With MVS, we obtain for fluorine at the oxygen position (6-fold site) in NpNa4O5 in I4/m (1/15 substitution) (remark: doubtful: the cells may be in different spin or electronic states, so their differences needn't come from the stated change) a calculated widest gap near the Fermi level of 1.756 eV and a calculated gap between filled and empty levels of 0.000 eV.

Calculations on neutral arsenic on the phosphorus site (site 3 of 3) in In6P5As in C2 (36-atom host supercell) with HSE06 yield a calculated widest gap near the Fermi level of 1.149 eV and a calculated gap between filled and empty levels of 1.149 eV.

With HSE06, we obtain for iodine at the sulfur position in Pb7S2Se5 in C2/m (1/6 substitution) a calculated widest gap near the Fermi level of 0.799 eV and a calculated gap between filled and empty levels of 0.000 eV.

Calculations on Al3BP2As2 in Pmm2 with PBEsol yield a calculated widest gap near the Fermi level of 0.555 eV and a calculated gap between filled and empty levels of 0.555 eV.